We ran r2SCAN+rVV10 on the band of the bend of CH bonded to two C and Ru (mixed with the C-C stretch of CH bonded to two C and Ru; the 2nd highest in wavenumber of 7 such; 2 modes per cell) at the reacting site after the step RuCp2 → Ru(C5H5)* + C5H5* on bare Ru(0001) (1.0 nm² cell) (remark: not checked against measurements; the product may have lower forms) and found that its surface-normal component of the infrared intensity per cell is 0.0 km/mol.
When an O atom (bonded to 1 In and 3 Zn; 3.24 Å from the defect) at an O vacancy holding two H (charge 0; as two H on metals; the missing O was bonded to 1 In and 2 Zn; nearest metals Zn at 1.9 Å, In at 2.1 Å, Zn at 2.1 Å, Zn at 2.8 Å and Zn at 3.0 Å) in amorphous In-Ga-Zn oxide (In:Ga:Zn = 5:1:6) is calculated with LAK on r2SCAN geometries (remark: such values missed their lab check; a learned potential made the glass; includes a lasting rearrangement of the glass; the sign means little, as η is near 1), the C_Q(¹⁷O) is -1.31 MHz.
We ran LDA on 4L GaSe (AbbA BccB CaaC AccA stacking) (bottom-up stacking notation, uppercase anions) (remark: not checked against measurements; the LDA lacks long-range dispersion) and found that its interlayer adhesion energy per interface is 8.85 meV/Å².
When a suspended 0.59 nm diameter [10-10]-oriented nanowire of Ti in P63/mmc, hexagonal (8 atoms/cell) is calculated with r2SCAN (remark: this method missed its lab check on elements' work functions; partly reconstructed from the ideal cut; magnetic here, unlike the bulk, perhaps spuriously), the Φ is 3.26 eV.
When the ligand transfer O* + SiF4 → O-SiF3* + F*, which hands F to a top Zn atom (originally bonded to 3 O) on bare (10-10) surface of wurtzite ZnO (1.34 nm² slab cell) is calculated with transition-state theory on ωB97M-V//r2SCAN+rVV10 (remark: not checked against measurements; a higher saddle may lie on the way; the saddle covers only a later part of the step), the log10 k (k in s⁻¹) at 150 °C, starting from the adsorbed state is 7.5, the log10 k (k in s⁻¹) at 250 °C, starting from the adsorbed state is 8.6 and the log10 k (k in s⁻¹) at 350 °C, starting from the adsorbed state is 9.3.
We ran r2SCAN on Pt2Si in I4/mmm (in tension along [001], other stresses relaxed) (remark: past the first instability in r2SCAN) and found that its bond length d of the most stretched Pt–Pt pair at a tensile strain of 17.5% is 3.501 Å, its bond length d of the most stretched Pt–Pt pair at a tensile strain of 20% is 3.575 Å, its bond length d of the most stretched Pt–Pt pair at a tensile strain of 22.5% is 3.650 Å, its bond length d of the most stretched Pt–Pt pair at a tensile strain of 25% is 3.724 Å, its bond length d of the most stretched Pt–Pt pair at a tensile strain of 27.5% is 3.799 Å and its bond length d of the most stretched Pt–Pt pair at a tensile strain of 30% is 3.873 Å.
We ran TASK on r2SCAN geometries on Zn2SnO4 (P4122) with Ti on 3.12% of the Zn sites (7.7×10²⁰ cm⁻³) (periodic array of neutral dopants, site beside 6 O, at the undoped r2SCAN lattice, no spin-orbit coupling) (remark: not checked against measurements) and found that its electron Fermi energy (E_F − E_c) with the donors replaced by host atoms and their electrons compensated by jellium is 0.893 eV.
When the gas-phase formation of Sn(CH3O)4 and CH4 from Sn(CH3O)3(CH3) and CH3OH by protonolysis is calculated with ωB97X-D3(BJ), the ΔS‡ (298 K, 1 bar, singlet path, vs. separated reactants) is -163.1 J/(mol K) and the zero-point energy correction to the activation enthalpy from separated reactants (singlet pathway) is -7.5 kJ/mol.
When vacancy-mediated tungsten diffusion in molybdenum silicide (Mo3Si) in Pm-3n, cubic (substitutional on the Mo site, paired with V_Mo) is calculated with r2SCAN (remark: not checked against measurements; an upper bound; activation energies built on it missed their lab check), the activation energy for migration in the [100] direction is 3.29 eV, the upper bound on the 3D migration barrier is 3.53 eV and the maximum saddle-point energy of the dopant-moving jumps, with the lowest dopant–vacancy pair as zero is 1.62 eV.
When a single Nb atom adsorbed on the pristine β-Mo2N(001) surface (unreacted on the surface) is calculated with PBEsol (remark: the same calculation in r2SCAN+rVV10 missed its lab check; the program warned about an electronic state), the adsorption energy relative to the isolated gas-phase atom (positive = exothermic) is 6.09 eV.
When N_i in body-centered tetragonal NbO2 in I41/a, tetragonal (under the most favourable growth conditions for the dopant, Δμ_N = -1.32 eV relative to the elemental phase) is calculated with r2SCAN with HSE06 band edges (remark: a lower state may be missing; not checked against measurements), the formation energy E_f of the defect with charge -3 for a Fermi level at the top of the valence band is 5.92 eV.
We ran LAK on r2SCAN geometries on a hydroxyl's H at an O vacancy holding two H (charge +2) in a-InGaZnO4 (cooling rate 3 K/ps) (remark: such values missed their lab check, which had only other elements; a learned potential made the glass; some sites include a lasting rearrangement of the glass) and found that its average absolute value of C_Q(²H) across 8 sites is 0.236 MHz, its smallest ²H NMR quadrupolar coupling magnitude C_Q in a set of 8 sites is 0.142 MHz, its magnitude of the ²H NQCC C_Q, highest of 8 sites is 0.296 MHz and its site-to-site variation in the absolute ²H quadrupole coupling constant C_Q (1σ, 8 sites) is 0.049 MHz.
When fluorine solute at the Σ5 (210)[001] coincidence-site-lattice symmetric tilt boundary in bcc tungsten (one impurity atom per 0.90 nm²) is calculated with PBEsol (remark: the same calculation in r2SCAN missed its lab check), the E_seg at the most favorable segregation site, relative to a substitutional site in bulk W (negative if bound) is -3.16 eV.
When Mn_i in diamond-cubic Ge (at the measured lattice, charge +1, spin 2, about C3v symmetry, nucleus: Mn with 10 Ge at 2.46 to 2.89 Å, part of the defect and with the most spin) is calculated with PBEsol on HSE06 geometries (remark: transition-metal guests' couplings missed their lab check; the orbital term is left out, and may be large), the isotropic hyperfine constant a of ⁵⁵Mn is -83.2 MHz and the ⁵⁵Mn anisotropic hyperfine coupling b (A∥ = a + 2b) is -11.8 MHz.
When Ca on Ga's site next to P on N's site in wurtzite GaN in P63mc (charge +1, atom: P with 1 N at 1.82 Å, 3 Ga at 2.16 to 2.28 Å and 1 Ca at 2.64 Å, part of the defect) is calculated with PBEsol ΔSCF on r2SCAN geometries (remark: such values missed their lab check, which had only other elements), the P 2p core-level shift with respect to P_Ga in the +2 charge state is -3.88 eV.
We ran LAK on r2SCAN geometries on an O atom (bonded to 1 In and 2 Ga; 3.39 Å from the defect) at an O vacancy holding one H (charge +1; as H on metal; the missing O was bonded to 1 In and 3 Ga; nearest metals Ga at 1.9 Å, Ga at 1.9 Å, Ga at 2.4 Å, In at 2.7 Å and Ga at 3.2 Å) in indium gallium oxide (amorphous, 1 In per 2 Ga) (remark: such values missed their lab check; a learned potential made the glass) and found that its C_Q(¹⁷O) is 5.28 MHz.